When an O atom (neighbours Ga at 1.81 Å (which has 4 O), Zn at 1.95 Å (4 O), In at 2.06 Å (4 O); 2.67 Å from the defect) at an O vacancy (charge +1; the missing O was bonded to 2 In and 1 Zn; nearest metals In at 1.9 Å, In at 1.9 Å, Zn at 2.9 Å, Zn at 3.4 Å and Ga at 3.6 Å) in glassy InGaZnO₄ is calculated with r2SCAN (remark: a learned potential made the glass; this form is never the stable one in HSE06), the l = 0 component of the spin population in the atom's PAW augmentation sphere is 0.005 electrons and the p contribution to the atom's net spin in its projector augmented-wave (PAW) sphere is 0.068 electrons.